First-principles data

compound & symmetry & theory & volume [A^3/atom] \\
\hline
MoAs & P6₃/mmc & DFT (LDA) & 15.6 \\
W₂Mo & Cmme & LAK & 16.2 \\